Computed values

Task: estimate the LDA result for SiTiV (space group R3m) (remark: doubtful: it includes the strain energy of another functional's geometry).
Answer: E$_{form}$ -0.10 eV atom⁻¹

Q: What does MACE-MPA-0 (machine-learned potential) give for AlInN$_5$Sc$_3$ (space group R3m)?
A: The E$_{form}$ is -1.31 eV atom⁻¹.

Q: What does WC give for AlSbTa$_6$ (space group Pm$\bar{3}$) (remark: doubtful: it includes the strain energy of another functional's geometry)?
A: The E$_{form}$ is -0.12 eV atom⁻¹.

Task: estimate the PBE result for ordered W$_{0.5}$Mo$_{0.5}$O$_2$ (space group Cmmm) (remark: doubtful: it includes the strain energy of another functional's geometry).
Answer: E$_{form}$ -1.88 eV atom⁻¹

Q: What does SCAN give for MoO$_2$Se (space group P4/mmm) (remark: doubtful: it includes the strain energy of another functional's geometry)?
A: The E$_{form}$ is -1.34 eV atom⁻¹.

Q: What does MACE-MPA-0 (machine-learned potential) give for Li$_6$Pb$_2$Pt (space group P$\bar{6}$2m)?
A: The E$_{form}$ is -0.32 eV atom⁻¹.

Q: What does LDA give for a nanosheet of MoSe$_2$?
A: The E$_{form}$ is -0.69 eV atom⁻¹.

Q: What does MACE-MPA-0 (machine-learned potential) give for InB3N4 (space group Pmm2) (remark: doubtful: it includes the strain energy of another functional's geometry)?
A: The E$_{form}$ is -0.12 eV atom⁻¹.